Calculations on CsLiWO4 (Cc) with r2SCAN + spin-orbit coupling yield a SOC-induced valence-band spin splitting of 0.00 meV and a conduction-electron spin splitting of 0.00 meV.
Calculations on C16H16NOP (P21) with r2SCAN + spin-orbit coupling yield a SOC-induced valence-band spin splitting of 0.00 meV and a conduction-electron spin splitting of 0.00 meV.
Calculations on RbLaTeCl2 (Cmcm) with r2SCAN + spin-orbit coupling yield a SOC-induced valence-band spin splitting of 0.00 meV, a linear-in-k valence-band spin-splitting parameter of 0.00 eV Å, a conduction-electron spin splitting of 0.00 meV and a coefficient α of the linear-in-k spin splitting in the conduction band of 0.00 eV Å.
With r2SCAN + spin-orbit coupling, we obtain for the cesium rhodium sulfide CsRhS₂ (R3̄m) a SOC-induced valence-band spin splitting of 0.00 meV, a linear-in-k valence-band spin-splitting parameter of 0.00 eV Å, a conduction-electron spin splitting of 0.00 meV and a coefficient α of the linear-in-k spin splitting in the conduction band of 0.00 eV Å.
With r2SCAN + spin-orbit coupling, we obtain for the silver mercury fluoride Ag₆HgF₈ (R3̄) a SOC-induced valence-band spin splitting of 0.00 meV, a linear-in-k valence-band spin-splitting parameter of 0.00 eV Å, a conduction-electron spin splitting of 0.00 meV and a coefficient α of the linear-in-k spin splitting in the conduction band of 0.00 eV Å.
Calculations on Rb2PbZr3O8 (R3m) with r2SCAN + spin-orbit coupling yield a SOC-induced valence-band spin splitting of 4 meV, a conduction-electron spin splitting of 5 meV and a coefficient α of the linear-in-k spin splitting in the conduction band of 0.17 eV Å.
Calculations on C₁₆H₂₂O₂ (P1̄) with r2SCAN + spin-orbit coupling yield a SOC-induced valence-band spin splitting of 0.00 meV, a linear-in-k valence-band spin-splitting parameter of 0.00 eV Å, a conduction-electron spin splitting of 0.00 meV and a coefficient α of the linear-in-k spin splitting in the conduction band of 0.00 eV Å.
With r2SCAN + spin-orbit coupling, we obtain for K2PdTe3O12 (R-3m) a SOC-induced valence-band spin splitting of 0.00 meV, a linear-in-k valence-band spin-splitting parameter of 0.00 eV Å, a conduction-electron spin splitting of 0.00 meV and a coefficient α of the linear-in-k spin splitting in the conduction band of 0.00 eV Å.